HSE06 on r²SCAN geometries predicts that a Ga atom (bonded to 5 O; 2.92 Å from the defect) at interstitial H (charge -1; as H on metal; nearest metals Zn at 1.7 Å, Ga at 1.9 Å, Zn at 2.6 Å, Ga at 2.9 Å and In at 3.0 Å) in amorphous phase of In-Ga-Zn-O with 1:2:1 cation stoichiometry (remark: such values missed their lab check; a learned potential made the glass; usually not the lowest form at this charge; includes a lasting rearrangement of the glass) has a C_Q (e²qQ/h) of ⁷¹Ga of 15.8 MHz.
LAK on r²SCAN geometries gives a Ga atom (bonded to 4 O; 3.28 Å from the defect) at interstitial H (charge -1; as H on metal; nearest metals In at 1.8 Å, Zn at 2.7 Å, Zn at 2.7 Å, Ga at 2.9 Å and Ga at 3.3 Å) in InGaZnO4 (amorphous, low density, 5.24 g/cm³) (remark: such values missed their lab check; a learned potential made the glass; usually not the lowest form at this charge) a C_Q (e²qQ/h) of ⁷¹Ga of 22.7 MHz.
HSE06 on r²SCAN geometries predicts that a Ga atom (bonded to 4 O; 2.65 Å from the defect) at interstitial H (charge +1; as a hydroxyl; nearest metals Ga at 2.4 Å, Ga at 2.5 Å, Ga at 2.6 Å, Ga at 2.6 Å and Ga at 2.7 Å) in Ga2O3 in the amorphous phase (remark: such values missed their lab check; a learned potential made the glass) has a C_Q (e²qQ/h) of ⁷¹Ga of 38.7 MHz.
HSE06 on r²SCAN geometries predicts that a Ga atom (bonded to 4 O; 2.82 Å from the defect) at interstitial H (charge -1; as a hydroxyl; nearest metals In at 2.6 Å, In at 2.7 Å, Zn at 2.8 Å, Ga at 2.8 Å and Zn at 3.2 Å) in amorphous phase of In-Ga-Zn-O with 2:1:1 cation stoichiometry (remark: such values missed their lab check; a learned potential made the glass; it may ionize in a larger cell; metals trap two of the electrons, and in HSE06 such forms are almost never as stable as charge +1) has a C_Q (e²qQ/h) of ⁷¹Ga of -27.3 MHz.
LAK on r²SCAN geometries predicts that a Ga atom (neighbours O at 1.82, 1.86 and 1.96 Å; H at 1.61 Å; nearest metal Ga at 2.86 Å; 1.61 Å from the defect) at interstitial H (charge -1; as H on metal; nearest metals Ga at 1.6 Å, Ga at 2.0 Å, Ga at 2.8 Å, In at 3.2 Å and In at 3.2 Å) in a-InGaO (In:Ga = 1:1) (remark: such values missed their lab check; a learned potential made the glass; usually not the lowest form at this charge) has a C_Q (e²qQ/h) of ⁷¹Ga of 25.1 MHz and an EFG tensor asymmetry of 0.75.
DFT (r2SCAN) predicts that a Ga atom (bonded to 4 O; 3.94 Å from the defect) at an O vacancy holding two H (charge 0; as two H on metals; the missing O was bonded to 2 Ga and 1 Zn; nearest metals Ga at 1.8 Å, Zn at 1.9 Å, Ga at 2.2 Å, Zn at 3.2 Å and Ga at 3.2 Å) in a-GaZnO (Ga:Zn = 1:1) (remark: such values missed their lab check; a learned potential made the glass) has a C_Q (e²qQ/h) of ⁷¹Ga of 20.8 MHz and an EFG tensor asymmetry of 0.40.
HSE06 on r²SCAN geometries predicts that a Ga atom (bonded to 4 O at 1.81 to 1.88 Å) (the lower in coupling of 2 such) in amorphous phase of In-Ga-Zn-O with 4:1:1 cation stoichiometry (defect-free quenched configuration #2) (remark: such values missed their lab check; a learned potential made the glass) has a C_Q (e²qQ/h) of ⁷¹Ga of 14.7 MHz.
DFT (r2SCAN) gives a Ga atom (bonded to 4 O; 3.34 Å from the defect) at interstitial H (charge +1; as a hydroxyl; nearest metals Zn at 2.4 Å, Ga at 2.4 Å, In at 2.7 Å, Zn at 3.1 Å and In at 3.1 Å) in amorphous phase of In-Ga-Zn-O with 1:3:2 cation stoichiometry (remark: such values missed their lab check; a learned potential made the glass) a C_Q (e²qQ/h) of ⁷¹Ga of -20.6 MHz and an EFG tensor asymmetry of 0.87.
HSE06 on r²SCAN geometries gives a Ga atom (bonded to 4 O at 1.81 to 1.84 Å) in a-GaZnO (Ga:Zn = 5:1) (defect-free quenched configuration #1) (remark: such values missed their lab check; a learned potential made the glass) a C_Q (e²qQ/h) of ⁷¹Ga of -8.4 MHz.
LAK on r²SCAN geometries gives a Ga atom (bonded to 4 O; 3.58 Å from the defect) at interstitial H (charge -1; as H on metal; nearest metals In at 1.9 Å, In at 2.1 Å, In at 3.0 Å, Zn at 3.3 Å and Ga at 3.6 Å) in amorphous In-Ga-Zn oxide (In:Ga:Zn = 4:2:3) (remark: such values missed their lab check; a learned potential made the glass; usually not the lowest form at this charge) a C_Q (e²qQ/h) of ⁷¹Ga of 22.4 MHz.
DFT (r2SCAN) gives a Ga atom (neighbours O at 1.90, 1.90 and 1.91 Å; H at 1.56 Å; nearest metal Ga at 2.92 Å; 1.56 Å from the defect) at an O vacancy holding one H (charge -1; as H on metal; the missing O was bonded to 1 In and 2 Ga; nearest metals Ga at 1.4 Å, In at 1.9 Å, Ga at 2.1 Å, In at 3.4 Å and Ga at 3.5 Å) in amorphous In-Ga-Zn oxide (In:Ga:Zn = 1:4:1) (remark: such values missed their lab check; a learned potential made the glass; metals trap two of the electrons, and in HSE06 such forms are almost never as stable as charge +1) a C_Q (e²qQ/h) of ⁷¹Ga of 38.8 MHz and an EFG tensor asymmetry of 0.56.
LAK on r²SCAN geometries predicts that a Ga atom (neighbours O at 1.81, 1.82 and 1.84 Å; H at 1.65 Å; nearest metal In at 3.10 Å; 1.65 Å from the defect) at an O vacancy holding one H (charge +1; as H on metal; the missing O was bonded to 1 In, 1 Ga and 1 Zn; nearest metals Ga at 1.8 Å, In at 2.0 Å, Zn at 2.8 Å, In at 3.4 Å and Zn at 3.7 Å) in amorphous phase of In-Ga-Zn-O with 5:1:6 cation stoichiometry (remark: such values missed their lab check; a learned potential made the glass) has a C_Q (e²qQ/h) of ⁷¹Ga of 13.7 MHz and an EFG tensor asymmetry of 0.81.
LAK on r²SCAN geometries predicts that a Ga atom (bonded to 4 O; 3.61 Å from the defect) at an O vacancy holding two H (charge 0; as two H on metals; the missing O was bonded to 1 In and 2 Zn; nearest metals Zn at 2.2 Å, In at 2.2 Å, Zn at 2.4 Å, In at 2.9 Å and Zn at 3.2 Å) in amorphous phase of In-Ga-Zn-O with 2:1:3 cation stoichiometry (remark: such values missed their lab check; a learned potential made the glass) has a C_Q (e²qQ/h) of ⁷¹Ga of 13.6 MHz.
DFT (r2SCAN) gives a Ga atom (with a share of the trapped electrons; neighbours O at 1.84, 1.90 and 1.90 Å; nearest metal Ga at 2.34 Å; 2.94 Å from the defect) at interstitial H (charge -1; as a hydroxyl; nearest metals Ga at 2.4 Å, Zn at 2.5 Å, Zn at 2.6 Å, Zn at 2.7 Å and Ga at 2.9 Å) in amorphous In-Ga-Zn oxide (In:Ga:Zn = 1:3:6) (remark: such values missed their lab check; a learned potential made the glass; metals trap two of the electrons, and in HSE06 such forms are almost never as stable as charge +1; includes a lasting rearrangement of the glass) a C_Q (e²qQ/h) of ⁷¹Ga of -24.3 MHz and an EFG tensor asymmetry of 0.38.
r²SCAN with semicore states predicts that a Ga atom (bonded to 4 O at 1.82 to 1.88 Å) in amorphous phase of In-Ga-Zn-O with 3:2:1 cation stoichiometry (defect-free quenched configuration #1) (remark: such values missed their lab check; a learned potential made the glass) has a C_Q (e²qQ/h) of ⁷¹Ga of -20.5 MHz.
LAK on r²SCAN geometries predicts that a Ga atom (bonded to 5 O; 4.00 Å from the defect) at an O vacancy (charge +2; the missing O was bonded to 1 In and 2 Ga; nearest metals Ga at 2.2 Å, In at 2.3 Å, Ga at 2.4 Å, Ga at 3.4 Å and Zn at 3.5 Å) in amorphous phase of In-Ga-Zn-O with 2:3:1 cation stoichiometry (remark: such values missed their lab check; a learned potential made the glass) has a C_Q (e²qQ/h) of ⁷¹Ga of 24.7 MHz.
DFT (r2SCAN) predicts that a Ga atom (bonded to 5 O; 3.17 Å from the defect) at interstitial H (charge -1; as H on metal; nearest metals Ga at 1.6 Å, In at 1.9 Å, Ga at 2.7 Å, Zn at 3.1 Å and Ga at 3.2 Å) in amorphous In-Ga-Zn oxide (In:Ga:Zn = 2:2:1) (remark: such values missed their lab check; a learned potential made the glass; usually not the lowest form at this charge) has a C_Q (e²qQ/h) of ⁷¹Ga of 15.1 MHz and an EFG tensor asymmetry of 0.57.
HSE06 on r²SCAN geometries gives a Ga atom (bonded to 5 O; 3.72 Å from the defect) at interstitial H (charge -1; as a hydroxyl; nearest metals Ga at 2.4 Å, Ga at 2.7 Å, In at 2.7 Å, Ga at 2.9 Å and Ga at 3.6 Å) in a-InGaO (In:Ga = 1:5) (remark: such values missed their lab check; a learned potential made the glass; metals trap two of the electrons, and in HSE06 such forms are almost never as stable as charge +1; includes a lasting rearrangement of the glass) a C_Q (e²qQ/h) of ⁷¹Ga of 21.1 MHz.
HSE06 on r²SCAN geometries gives a Ga atom (neighbours O at 1.84, 1.85, 1.89, 1.95 and 2.28 Å; nearest metal Ga at 2.90 Å; 2.37 Å from the defect) at interstitial H (charge +1; as a hydroxyl; nearest metals Ga at 2.4 Å, Zn at 2.5 Å, Zn at 2.5 Å, Ga at 2.7 Å and Ga at 2.8 Å) in a-GaZnO (Ga:Zn = 2:1) (remark: such values missed their lab check; a learned potential made the glass; the sign means little, as η is near 1) a C_Q (e²qQ/h) of ⁷¹Ga of -17.4 MHz and an EFG tensor asymmetry of 0.93.
HSE06 on r²SCAN geometries predicts that a Ga atom (bonded to 4 O; 2.89 Å from the defect) at interstitial H (charge -1; as H on metal; nearest metals Zn at 1.7 Å, In at 2.0 Å, Ga at 2.9 Å, Zn at 2.9 Å and Zn at 3.2 Å) in amorphous phase of In-Ga-Zn-O with 3:1:2 cation stoichiometry (remark: such values missed their lab check; a learned potential made the glass; usually not the lowest form at this charge; the sign means little, as η is near 1) has a C_Q (e²qQ/h) of ⁷¹Ga of -9.6 MHz.